Calculations on acetylacetone (enol) adsorbed on amorphous SiO2 with 4.1 Si-CH3 per nm² (molecular adsorption, coverage 0.69 nm⁻²) with r2SCAN+rVV10 (remark: one small patch, and a learned potential made the glass; at best metastable, as a reacted form is lower in r2SCAN+rVV10) yield a closest nonbonded contact between adsorbate O and surface Si of 3.13 angstrom and a largest change in O-H bond length on adsorption of -0.021 angstrom.